Computed values

compound & symmetry & system & functional & net spin on all the Ag atoms [electrons] & net spin on all the Al atoms [electrons] & net spin on all the N atoms [electrons] \\
\hline
wurtzite AlN & P6$_3$mc & Ag on the Al site, charge 0, spin 1, about C1 symmetry & hybrid DFT (HSE06) & 0.46 & 0.03 & 1.51 \\